First-principles data

r2SCAN + T-matrix and Boltzmann transport run on diamond (C), Zn_C, defect charge -2, concentration 1e20 cm⁻³, carrier-phonon scattering not included (remark: this method missed its lab check on dopants that give free carriers) finished: drop in κ_lat at T = 300 K = 76 %, increase in thermal resistivity at 300 K = 1.4 m K/kW
PBEsol (partly with r2SCAN force constants) + T-matrix and Boltzmann transport run on cubic GaAs, Li_i, defect charge +1, concentration 1e20 cm⁻³, carrier-phonon scattering not included (remark: the same calculation in r2SCAN missed its lab check on dopants that give free carriers; the defect's scattering is probably a little low) finished: drop in κ_lat at T = 300 K = 14 %, increase in thermal resistivity at 300 K = 4.7 m K/kW